First-principles data

[rev-vdW-DF2] reaction MoHCp(CO)3* → MoH(CO)3* + (Cp)* on Mo(110) precovered with 11.4 O per nm², lateral cell area: 1.75 nm² (remark: the layer has a lower arrangement that the search missed; the barrier may be far too high, as the path may not begin at the reactant's lowest pose; the layer rearranges into a higher form than its reference, and a lower one may exist; DFT didn't follow the whole path): Mo-C separation at the saddle point for the dissociating bond = 3.35 angstrom, magnitude of the imaginary vibrational wavenumber at the saddle point, slab kept rigid = 67 1/cm, net charge on the adsorbate at the saddle point (Bader partitioning) = -1.09 e, zero-point energy contribution to the forward activation barrier = -0.08 eV